{"formula": "VSnS4", "sg": "P2/m", "case": "two-dimensional crystal, 3 monolayers", "xc": "HSE", "largest local magnetic moment (spin contribution) [μB]": 1.144}